Computed values

Calculations on a platinum interstitial (Pt(i)) in molybdenite (MoS2) [P63/mmc, #194] with r2SCAN+rVV10 yield a nearest-neighbour distance dNN of Pt (neighbour: S), charge 0 of 2.18 Å.